DFT results

| compound | case | theory | remark | adsorption energy (negative if bound) [eV] |
|---|---|---|---|---|
| adsorbed O2 on 4H-SiC(0001):H with every surface Si site bearing one H | coverage 1.02 per nm², intact | rev-vdW-DF2//r²SCAN+rVV10 | not checked against measurements; at best metastable, as a reacted form is lower in r2SCAN+rVV10 | -0.07 |